Compound, System, Functional, Remark, ¹³C Fermi contact term a [MHz], b(¹³C) (where A∥ = a + 2b) [MHz]
4H-SiC, "substitutional Zn impurity at the Si site, 4H polytype, charge -1, spin 1/2, on the hexagonal site of Si, about Cs symmetry, nucleus: C with 4 Si at 1.89 to 1.90 Å, 2.93 Å from the atom with the most spin, mean of 2 alike", r2SCAN on HSE06 geometries, in a test radical the isotropic part was over 25% off the all-electron value, 14.6, 6.25